Simulation summary

## α-Ti [P63/mmc, no. 194]
r²SCAN results
density: 4.59 g/cm³
energy above competing phases: 22 meV/atom
cohesive energy: 4.67 eV/atom
states at Fermi level: 0.81 per eV per atom
measured: density 4.51 g/cm³ (α, hcp, 293 K), cohesive energy 112 kcal/mol, or 4.86 eV per atom (298 K)

## langbeinite-type Be3Ca2Cs2F12
r²SCAN results
density: 3.31 g/cm³
energy above competing phases: -1 meV/atom
cohesive energy: 5.13 eV/atom

## CuLa2RbS4 [Cmcm, no. 63]
r²SCAN results
density: 4.34 g/cm³
energy above competing phases: -10 meV/atom
cohesive energy: 4.99 eV/atom

## Bi2Se4Sr [R-3m, no. 166]
rev-vdW-DF2 results
density: 6.60 g/cm³
energy above competing phases: 29 meV/atom

## AgCaSn [P-6m2, no. 187]
r²SCAN results
density: 6.01 g/cm³
energy above competing phases: -39 meV/atom
cohesive energy: 3.30 eV/atom
states at Fermi level: 0.23 per eV per atom

## C3Np2 [I-43d, no. 220]
r²SCAN results
density: 12.14 g/cm³
energy above competing phases: -39 meV/atom
cohesive energy: 6.62 eV/atom
states at Fermi level: 0.42 per eV per atom
measured: density 12.785 g/cm³ (X-ray)

## AsBi3S3 [P21/m, no. 11]
r2SCAN+rVV10 results
density: 6.99 g/cm³
energy above competing phases: 66 meV/atom
cohesive energy: 3.12 eV/atom

## Bi2Cs2S5Zn [Pnma, no. 62]
r2SCAN+rVV10 results
density: 5.14 g/cm³
energy above competing phases: -13 meV/atom
cohesive energy: 3.33 eV/atom

## InS6Sc3 [C2/c, no. 15]
r2SCAN+rVV10 results
density: 3.40 g/cm³
energy above competing phases: 43 meV/atom
cohesive energy: 5.19 eV/atom

## OSe3Zn4 [P-43m, no. 215]
r²SCAN results
density: 5.47 g/cm³
energy above competing phases: 123 meV/atom
cohesive energy: 2.96 eV/atom

## Ca6HfO8 [Fm-3m, no. 225]
r2SCAN+rVV10 results
density: 4.24 g/cm³
energy above competing phases: 21 meV/atom
cohesive energy: 6.25 eV/atom

## Rb3Ag3P2 [R-3m]
r2SCAN+rVV10 results
density: 4.78 g/cm³
energy above competing phases: -39 meV/atom
cohesive energy: 2.77 eV/atom

## Ca2In3Pd4 [Cmce, no. 64]
r²SCAN results
density: 7.59 g/cm³
energy above competing phases: 12 meV/atom
cohesive energy: 3.80 eV/atom
states at Fermi level: 0.40 per eV per atom

## ordered Ga0.2Al0.8Sb [Imm2, no. 44]
r2SCAN+rVV10 results
density: 4.50 g/cm³
energy above competing phases: 1 meV/atom
cohesive energy: 3.43 eV/atom

## Ga2C4As2N2H16S7 [C2/c]
r2SCAN+rVV10 results
density: 2.35 g/cm³
energy above competing phases: 30 meV/atom
cohesive energy: 3.71 eV/atom

## tetragonal Ba2Cu3O6Y
r2SCAN+U results
density: 6.12 g/cm³
energy above competing phases: -10 meV/atom
measured: density 6.19 g/cm³ (tetragonal oxygen-defect perovskite, single crystal, X-ray density from cell, single-crystal X-ray diffraction)

## Nb3GaC [Cmcm]
r²SCAN results
density: 8.04 g/cm³
energy above competing phases: -26 meV/atom
cohesive energy: 6.52 eV/atom
states at Fermi level: 0.45 per eV per atom

## Hf2K2S5 [C2/c, no. 15]
r2SCAN+rVV10 results
density: 4.25 g/cm³
energy above competing phases: 50 meV/atom
cohesive energy: 5.13 eV/atom

## AgO2Rb [Cmcm, no. 63]
r²SCAN results
density: 4.41 g/cm³
energy above competing phases: -41 meV/atom
cohesive energy: 3.07 eV/atom

## Ca2CoIrO6 [P21/c, no. 14]
r²SCAN results
density: 6.31 g/cm³
energy above competing phases: 54 meV/atom
cohesive energy: 5.27 eV/atom

## Ag2Mg3 [I4/mmm, no. 139]
r2SCAN+rVV10 results
density: 5.15 g/cm³
energy above competing phases: 6 meV/atom
cohesive energy: 2.52 eV/atom
states at Fermi level: 0.26 per eV per atom

## Cu2Nd4O7 [C2/m, no. 12]
r2SCAN+U results
density: 7.03 g/cm³
energy above competing phases: 24 meV/atom

## Cu2MgS3SeSi [Cm, no. 8]
r²SCAN results
density: 3.80 g/cm³
energy above competing phases: 15 meV/atom
cohesive energy: 3.99 eV/atom

## Cd3ZnO4 [Cmmm]
r²SCAN results
density: 7.90 g/cm³
energy above competing phases: 70 meV/atom
cohesive energy: 3.27 eV/atom

## Br6CaHf [P-31m, no. 162]
r²SCAN results
density: 3.92 g/cm³
energy above competing phases: 32 meV/atom
cohesive energy: 3.90 eV/atom

## Al3CuP2Te2 [P-4m2, no. 115]
r²SCAN results
density: 4.05 g/cm³
energy above competing phases: 39 meV/atom
cohesive energy: 3.80 eV/atom

## Br6Na2Re [P21/c, no. 14]
r2SCAN+rVV10 results
density: 4.83 g/cm³
energy above competing phases: -27 meV/atom
cohesive energy: 3.15 eV/atom

## O2Si [Fd-3m, no. 227]
r²SCAN results
density: 1.97 g/cm³
cohesive energy: 6.45 eV/atom
measured: density 2.2 g/cm³ (β-cristobalite (high), high-temperature phase); O2Si (quartz, P3121): cohesive energy 434 kcal/mol, or 6.27 eV per atom

## CNb3Si [Cmcm, no. 63]
r²SCAN results
density: 7.35 g/cm³
energy above competing phases: -1 meV/atom
cohesive energy: 7.01 eV/atom
states at Fermi level: 0.44 per eV per atom

## Y2Zn17 [R-3m, no. 166]
r²SCAN results
density: 7.30 g/cm³
energy above competing phases: -11 meV/atom
cohesive energy: 2.03 eV/atom
states at Fermi level: 0.21 per eV per atom

## Ga4LiSr [P-6m2, no. 187]
r²SCAN results
density: 5.06 g/cm³
energy above competing phases: 30 meV/atom
cohesive energy: 2.90 eV/atom
states at Fermi level: 0.33 per eV per atom

## BeCu2SnTe4 [I-4, no. 82]
r2SCAN+rVV10 results
density: 5.96 g/cm³
energy above competing phases: 15 meV/atom
cohesive energy: 3.43 eV/atom